Compound & Symmetry & Case & Method & Remark & Result \\
\hline
Ba$_3$CoV$_2$O$_9$ & #164 & - & r²SCAN & - & largest single-site spin moment (m$_{max}$) 2.677 μB; density of electronic states g(E) within roughly 0.4 eV on either side of the Fermi level 0.177 states/eV per atom; spin polarisation in the vicinity of the Fermi level -99.66 % \\
La3C2 & R-3m & at 5 GPa & GGA-PBEsol & - & calculated band gap 0.00 eV \\
HfNb$_3$O$_6$ & #148 & - & GGA-PBEsol & - & mean atomic volume 13.7 Å³/atom \\
Ni$_6$ZnGe & #187 & on the lattice of Ni6ZnSn & GGA-PBEsol & - & density of electronic states g(E) within roughly 0.2 eV on either side of the Fermi level 1.111 states/eV per atom; spin polarisation in the vicinity of the Fermi level -41.51 %; largest single-site spin moment (m$_{max}$) 0.197 μB \\
MoAu$_5$ & #10 & +0.8% biaxial strain in the (001) plane & HSE & - & density of electronic states g(E) within roughly 0.4 eV on either side of the Fermi level 0.321 states/eV per atom; largest single-site spin moment (m$_{max}$) 2.723 μB \\
Y3CoAl3Si2 & P-62m & +3% shear strain between [0001] and [1-100] & GGA-PBEsol & - & calculated band gap 0.00 eV \\
TeAsI & #11 & - & r2SCAN+D3(BJ) & - & conduction-band effective mass 0.24 m_0 \\
Hf$_3$NiCo$_2$ & #164 & - & GGA-PBEsol & - & density of electronic states g(E) within roughly 0.4 eV on either side of the Fermi level 0.944 states/eV per atom; spin polarisation in the vicinity of the Fermi level -0.51 %; largest single-site spin moment (m$_{max}$) 0.448 μB \\
Ni$_3$AgCu$_2$Au$_2$ & #160 & - & WC & doubtful: it includes the strain energy of another functional's geometry & ΔE$_f$ 0.13 eV atom⁻¹ \\
Ti$_4$Ru & #87 & - & r²SCAN & - & mean atomic volume 16.1 Å³/atom \\
Mn$_3$ZnC$_2$ & #194 & spins alternating (11-20) planes & r²SCAN & - & net magnetization 0.00 Bohr magnetons per atom \\
PbGe$_3$C$_2$ & #156 & - & LDA (VWN) & - & calculated band gap 0.00 eV \\